{"formula": "HfRuIrGa", "sg": "F-43m", "xc": "DFT-r2SCAN", "density of states within about 0.2 eV of the Fermi level [states/eV per atom]": 0.075, "shear modulus (Hill average) [GPa]": 116.8, "Young's modulus (Hill average) [GPa]": 300.5, "elastic constant C11 [GPa]": 384.1, "elastic constant C12 [GPa]": 159.2, "elastic constant C44 [GPa]": 119.8}
{"formula": "trigonal BaIrPdO6", "sg": "P312, No. 149", "case": "-2.4% biaxial strain in the (0001) plane, other dimensions held", "xc": "DFT-PBEsol", "remark": "doubtful: two programs disagree under PBEsol", "density of states within about 0.2 eV of the Fermi level [states/eV per atom]": 0.446}
{"formula": "tetragonal LaCo2Ge2", "sg": "I4/mmm, No. 139", "xc": "DFT-PBEsol", "remark": "doubtful: it relaxed to a cell whose proportions differ from the given one's by over 8%", "volume [Å³ per atom]": 17}
{"formula": "hexagonal close-packed argon", "case": "at 4 GPa", "xc": "HSE06+D3", "change in volume [%]": -35.85}